crystal & space group & case & functional & remark & theoretical band gap [eV] & observed \\
\hline
SnGeO2 & Pc & - & HSE & - & 2.46 & - \\
(001)-oriented α-iron disilicide surface & - & film thickness 20.4 Å & HSE & - & 0.00 & bulk FeSi2 (β, Cmce): band gap = 0.86 eV (quasidirect) \\
(010)-oriented InVF$_{3}$ surface & C2/m, monoclinic & film thickness 8.0 Å & HSE & - & 0.16 & - \\
(100)-oriented Ir$_{2}$USi$_{2}$ surface & P4/nmm, tetragonal & film thickness 4.1 Å & HSE & not the ground state & 0.00 & bulk Ir2USi2 (CaBe2Ge2 type, P4/nmm): band gap = 0 eV (a metal, no gap) \\
(100)-oriented Ni$_{5}$Ta surface & Cmmm, orthorhombic & film thickness 5.4 Å & HSE & - & 0.00 & - \\
TiV5W6 & Immm & (001) surface, 13.0 Å film & r2SCAN+SOC & - & 0.00 & - \\
TiSiGe & Fdd2 & (010) surface, 6.5 Å film & DFT-LDA & - & 0.00 & - \\
Na$_{4}$K$_{2}$RbCsSe$_{4}$ & I4mm, tetragonal & - & vdW-DF3-opt2 & - & 1.89 & - \\